* amorphous SiO2 with 4.1 OH per 100 Å² of surface, MoOCl4 adsorbed on a full inhibitor layer of ethanol (bound by EtOH + OH* → C2H5O* + H2O; 3.4 per nm²), less one molecule per cell,, surface cell area 1.45 nm²: optB88-vdW//r2SCAN+rVV10 (remark: not checked against measurements; one patch of a glass that a learned potential made; the slab has a lower form) molecular adsorption energy (negative if bound) -1.08 eV
* amorphous Al2O3 with 7.2 OH per 100 Å² of surface, Mo(CO)6 adsorbed on a full inhibitor layer of aniline (bound by aniline + OH* → C6H6N* + H2O; 4.5 per nm²), less one molecule per cell,, surface cell area 1.11 nm²: ωB97M-V//r2SCAN+rVV10 (remark: not checked against measurements; one patch of a glass that a learned potential made; the slab has a lower form) molecular adsorption energy (negative if bound) -0.50 eV
* bare W(110), H2O adsorbed on a full inhibitor layer of ethanol (bound by EtOH → C2H5O* + ½ H2; 6.7 per nm²), 1.48 nm² cell: rev-vdW-DF2//r2SCAN+rVV10 (remark: r2SCAN+rVV10 missed its lab check on layers' densities and losses; includes a rearrangement of the surface) molecular adsorption energy (negative if bound) -0.35 eV
* Ru(0001) (clean surface), MoO2Cl2 adsorbed on a full inhibitor layer of 3-hexyne (bound by hexyne → C6H9* + ½ H2; 3.2 per nm²), less one molecule per cell,, surface cell area 1.57 nm²: r2SCAN+rVV10 (remark: not checked against measurements) molecular adsorption energy (negative if bound) -0.57 eV
* a-Si3N4 with 4.3 NH2/nm² and 4.3 NH/nm², tetrakis(dimethylamido)hafnium adsorbed on a full inhibitor layer of butylamine (bound by BuNH2 → C4H11N*; 1.7 per nm²), less one molecule per cell,, surface cell area 1.16 nm²: ωB97M-V//r2SCAN+rVV10 (remark: not checked against measurements; one patch of a glass that a learned potential made; the slab has a lower form) molecular adsorption energy (negative if bound) -1.79 eV
* amorphous HfO2 with 6.7 OH per 100 Å² of surface, tricarbonyl(trimethylenemethane)ruthenium adsorbed on a full inhibitor layer of bis(dimethylamino)dimethylsilane (bound by SiMe2(NMe2)2 + H* → SiC4H12N* + C2H7N; 1.7 per nm²), less one molecule per cell,, surface cell area 1.19 nm²: ωB97M-V//r2SCAN+rVV10 (remark: not checked against measurements; one patch of a glass that a learned potential made) molecular adsorption energy (negative if bound) -0.97 eV
* clean (100)-oriented TiN surface, bis(tert-butylimido)bis(dimethylamido)molybdenum adsorbed, surface cell area 1.78 nm²: optB88-vdW//r2SCAN+rVV10 (remark: not checked against measurements) molecular adsorption energy (negative if bound) -3.94 eV